First-principles data

EBCHDRu–purge–CH3CH2OH–purge sequence for thermal ALD of Ru on a Ru(0001) substrate, doses: 10 Pa for 2 s then 100 Pa for 10 s, with 5 s purges, PhEt: ethylbenzene, chd: 1,3-cyclohexadiene by a mean-field microkinetic model on RPBE//rev-vdW-DF2 (worse than guessing on published processes) (remark: this model missed its lab check; the model has no sink for the precursor's carbon, so any that stays limits growth; no growth of Ru; that may be false, as this functional puts deposition too far uphill) -> net Ru growth per cycle at 100 °C 0.00 atoms/nm², net Ru growth per cycle at 200 °C 0.00 atoms/nm², net Ru growth per cycle at 300 °C 0.00 atoms/nm², net Ru growth per cycle at 400 °C 0.00 atoms/nm²